Simulation summary

non-crystalline MoO$_{3}$ bearing 4.1 surface OH per nm² as a stand-in for the native oxide of Mo metal in comparison with non-crystalline HfO$_{2}$ bearing 6.7 surface OH per nm², initial uptake of MoO2Cl2 after the inhibitor butanethiol (100 Pa; a layer with a one-molecule gap in each cell wherever it stays), precursor pressure at the surface 10 Pa | transition-state theory on optB88-vdW//r²SCAN+rVV10 (no better than guessing on published processes) (remark: r2SCAN+rVV10 missed its lab check on sticking probabilities; first steps on ideal surfaces, not a film's selectivity; one patch of a glass that a learned potential made; this approach missed its lab check on selectivity; uptake on oxidised Mo is rough) | log10 of the uptake rate on oxidised Mo over that on HfO2 (250 °C) -2.5